When gaseous CdI2⁻ (doublet, anion of: cadmium diiodide) is calculated with ωB97X-D3(BJ), the vibrational wavenumber in the harmonic approximation (mode 1 out of 3, lowest first) is 36 1/cm, the vibrational wavenumber in the harmonic approximation (mode 2 out of 3, lowest first) is 139 1/cm and the vibrational wavenumber in the harmonic approximation (mode 3 out of 3, lowest first) is 166 1/cm.
When the reaction NH2* + NH* → NH3* + N* on Hf/N-terminated HfN(100) is calculated with r2SCAN+rVV10//rev-vdW-DF2 (remark: not checked against measurements; the program warned about an electronic state), the ΔE_rxn (species adsorbed separately) is 1.51 eV.